First-principles data

With HSE06, we obtain for Mg2CdO3 (space group Pmmm) a theoretical minimum vertical band gap of 3.246 eV. With SCAN, we obtain for Ti2AgAl3 (space group P2/m) a DOS within ~0.4 eV of E_F of 0.472 states/eV per atom. Calculations on Heusler YPd2In with HISS yield a DOS within ~0.2 eV of E_F of 0.396 states/eV per atom and a mean magnitude of the group velocity on the Fermi surface of 8.904 10⁵ m/s. With optB88-vdW, we obtain for Sr4GeSeI2 (space group P2/m) a lowest q = 0 optical phonon frequency ν_opt (minus sign if imaginary) of 47.45 cm-1.